monoclinic HfO2 [P21/c], Mg on Hf's site, charge 0 by r2SCAN (remark: such values missed their lab check, which had only other elements; the frozen core may make Hf's shifts 10 to 20% too large) → initial-state chemical shift of the hafnium 4f binding energy for one atom 3.2 Å from the centre of the defect, referenced to the perfect lattice -0.15 eV, hafnium 4f initial-state core-level shift (CLS) in binding energy with respect to the pristine crystal, for the one atom with the lower value among 2 inequivalent types 3.4 Å from the center of the defect -0.10 eV, initial-state chemical shift of the hafnium 4f binding energy, referenced to the perfect lattice, for the atom with the higher value of 2 distinct kinds lying 3.4 Å from the centre of the defect 0.08 eV, hafnium 4f initial-state core-level shift (CLS) in binding energy with respect to the pristine crystal, for the one atom with the lower value among 2 inequivalent types 3.5 Å from the center of the defect -0.03 eV, initial-state chemical shift of the hafnium 4f binding energy, referenced to the perfect lattice, for the atom with the higher value of 2 distinct kinds lying 3.5 Å from the centre of the defect 0.05 eV, initial-state chemical shift of the hafnium 4f binding energy for one atom 3.6 Å from the centre of the defect, referenced to the perfect lattice 0.17 eV